Simulation summary

DD-r²SCAN + one-dimensional multiphonon theory with HSE06 coupling run on monoclinic hafnium oxide in P2₁/c, molybdenum substitutional on hafnium, M_tot = 1 μ_B at q = -3, M_tot = 0 μ_B at q = -4, metastable state at q = -3 (remark: one charge is never the lowest (negative U); the repulsion is overstated; such values missed their lab check badly, and real capture can be far faster) finished: σn (direct multiphonon, 300 K, q = -3) = 1.1e-21 cm²